Crystal	Space group	System	Functional	Remark	Result
wurtzite GaN alloyed with Be and Ge at 12.5% and 12.5% of the cation sites, respectively	-	stress-free, one quasi-random Ga36Be6Ge6N48 cell, single domain	r2SCAN+rVV10	-	clamped-ion piezoelectric constant e33 -0.82 C/m²; internal-strain part of the piezoelectric constant e33 1.45 C/m²; clamped-ion elastic constant C33 478 GPa
BF₃/aminated m-HfO₂(001) (3.8 μ-NH₂ and 3.8 μ-OH per nm²)	-	coverage 0.95 per nm², intact	r2SCAN+rVV10	the surface is metastable, as it has a lower form	shortest bond from adsorbate F to surface Hf 2.46 Å; shortest bond from adsorbate B to surface O 1.46 Å; shortest hydrogen bond (O-H···F, from the surface's H to the acceptor) 1.67 Å; largest change in B-F bond length on adsorption 0.135 Å
P at the Σ19 symmetric tilt GB in fcc Cu with boundary plane (331) and tilt axis [11̄0]	-	substituting for Cu, 0.9 solute atoms per nm²	PBEsol + Landauer transport	the same calculation in r2SCAN missed its lab check on pure metals' clean boundaries; may not be converged	specific resistance added to the clean boundary's 0.039 fΩ m²; specific resistance 0.291 fΩ m²; mean electron reflection probability 25.2 %; Landauer conductance per area 0.8652 ×10¹⁵ S/m²
TiO₂-ended tetragonal SrTiO₃(001) after HCl adsorption at 14.9 per nm² on the bare surface	-	reaction HCl(g) → HCl(surface, split or whole), 1.21 nm² cell	HSE06//r2SCAN+rVV10	not checked against measurements; a rebuilt layer, which a real surface needn't reach	mean reaction energy (from zero up to this coverage) -0.87 eV; mean reaction energy (from 9.9 per nm² up to this coverage) -0.44 eV
decomposition of surface-bound Ti(C₆H₆) to Ti* and C₆H₆* on N/Ti-terminated TiN (100)	-	-	harmonic transition-state theory on optB88-vdW//rev-vdW-DF2	the same calculation in rev-vdW-DF2 missed its lab check on barriers	log10 of the forward rate constant in s⁻¹ (200 °C) -4.9; log10 of the forward rate constant in s⁻¹ (300 °C) -1.7; log10 of the forward rate constant in s⁻¹ (400 °C) 0.6; log10 of the backward rate constant in s⁻¹ (300 °C, per site at unit coverages) 12.0
amorphous In-Ga mixed oxide with a molar In-to-Ga ratio of 1:1	-	O atom (bonded to 2 In and 1 Ga; 3.55 Å from the defect) at an O vacancy (charge 0; the missing O was bonded to 3 In and 1 Ga; nearest metals In at 1.7 Å, In at 2.0 Å, In at 2.4 Å, Ga at 2.4 Å and Ga at 3.4 Å)	r²SCAN	not checked against measurements; a learned potential made the glass; with the core hole its sign may differ	initial-state O 1s binding-energy shift (relative to its element's mean in the defect-free film) 0.01 eV; initial-state O 1s binding-energy shift (relative to the same atom without the defect) -0.25 eV
α-Al₂O₃	R3̄c, no. 167	C_{O}–Ca_{Al} pair, in its lowest form at each charge	DD-r2SCAN	not checked against measurements	relaxation volume (charge +1, Fermi level at the valence band top) 18.1 Å³; relaxation volume (charge +1, Fermi level at the conduction band bottom) 26.1 Å³; slope of the formation energy with tensile biaxial strain in the (001) plane (charge +1, Fermi level at the valence band top) -283 meV/%; slope of the formation energy with tensile strain under uniaxial stress along [100] (charge +1, Fermi level at the valence band top, minimum over orientations) -133 meV/%; slope of the formation energy with tensile strain under uniaxial stress along [100] (charge +1, Fermi level at the valence band top, maximum over orientations) -82 meV/%
ZrN	Fm3̄m, no. 225	in shear on (110) along [001], other stresses relaxed	r²SCAN	-	strain normal to the plane (at 21% shear strain) -0.5 %; strain normal to the plane (at 24.5% shear strain) -0.7 %; strain normal to the plane (at 28% shear strain) -0.9 %; strain normal to the plane (at 31.5% shear strain) -1.2 %